Simulation summary

cubic indium phosphide (space group F-43m), N–P defect pair (N_{P}–P_{In}), charge +1, spin 1/2, about C3v symmetry, nucleus: In with 1 N at 2.21 Å and 3 P at 2.56 to 2.58 Å, 2.21 Å from the atom with the most spin, mean of 3 alike; PBEsol on HSE06 geometries (remark: this charge is never the stable one; the isotropic part lacks core polarization); A_iso(¹¹⁵In): -133 MHz; axial component of the ¹¹⁵In hyperfine tensor, (A∥ − a_iso)/2: -2.22 MHz
bixbyite indium oxide, Ru replacing In, charge +1, spin 1, on the In site with 6 O at a mean 2.18 Å, about Ci symmetry, nucleus: In with 6 O at 2.12 to 2.30 Å, 3.34 Å from the atom with the most spin, mean of 2 alike; r2SCAN on HSE06 geometries (remark: the isotropic part lacks core polarization); A_iso(¹¹⁵In): 85.0 MHz; axial component of the ¹¹⁵In hyperfine tensor, (A∥ − a_iso)/2: 3.24 MHz
hafnium oxide (space group Pca2₁), In replacing Hf, charge -2, spin 1/2, about C1 symmetry, nucleus: In with 5 O at 2.15 to 2.41 Å, part of the defect and with the most spin; PBEsol on HSE06 geometries (remark: this charge is never the stable one; the electron may be partly the host's own; the isotropic part lacks core polarization); A_iso(¹¹⁵In): 11278 MHz; axial component of the ¹¹⁵In hyperfine tensor, (A∥ − a_iso)/2: 15.7 MHz
IGZO (space group P2/m), W replacing Ga, Ga and Zn ordered in rows, charge +1, spin 1, about Cs symmetry, nucleus: In with 6 O at 2.14 to 2.23 Å, 3.69 Å from the atom with the most spin, mean of 2 alike; DD-PBE0 on HSE06 geometries (remark: the isotropic part lacks core polarization); A_iso(¹¹⁵In): 75.2 MHz; axial component of the ¹¹⁵In hyperfine tensor, (A∥ − a_iso)/2: 1.99 MHz